DFT results

formula	symmetry	case	method	remark	result
Y4AuO16P3	P1	-	DFT (r2SCAN)	-	magnetic moment 0.00 μB/atom
Zn2BaO3	Cmc21	(010) surface	DFT (r2SCAN)	-	ionization potential 4.78 eV
In3AsTe3	Cm	(20-1) surface	r2SCAN+rVV10	-	surface energy 0.49 J/m2
Ga3O3N	R-3m	-	the study of doping limits (r2SCAN, against HSE06's band edges)	-	n-type doping limit below the conduction-band bottom -0.11 eV; p-type doping limit above the valence-band top 2.76 eV
InCo2Th2	Cmmm	-	r2SCAN+rVV10	-	bulk modulus 105 GPa
LuRbO2	R-3m	-	r2SCAN+U, at the ground state's structure	-	estimated depth of Ce³⁺'s 5d level below the conduction band 0.42 eV
MgPo	F-43m	-	hybrid DFT (HSE06)	-	calculated least direct gap 1.89 eV; calculated band gap with spin-orbit coupling 1.08 eV
Ga2TeSe2	I41md	(110) surface	r2SCAN+rVV10	-	ionization potential 5.63 eV
Mg3Sc4	I4/mmm	-	DFT (PBEsol)	the magnetic order is undecided	magnetic moment 0.19 μB/atom
gamma-Nb4N3	I4/mmm	-	DFT (r2SCAN)	-	elongation of the equilibrium shape 1.04; flatness of the equilibrium shape 1; share of the equilibrium shape on its main form of face 56 %; mean surface energy of the equilibrium shape 1.86 J/m²; formation energy of a 5 nm particle -0.940 eV per atom; sphericity of the equilibrium shape 0.85
Ga2Ca2GeO7	P21	-	r2SCAN+U, scaled to measurement	-	energy of Mn²⁺'s emission from r2SCAN+U 1.88 eV
CdW5B18	P3m1	-	DFT (r2SCAN)	-	density 8.88 g/cm³; energy above competing phases 203 meV/atom; cohesive energy 6.40 eV/atom; states at Fermi level 0.20 per eV per atom